Calculated properties

Mo₅RhPt₂ intermetallic (P3m1, #156), using the Ru₅RhPt₂ cell parameters / GGA-PBEsol / computed energy gap 0.00 eV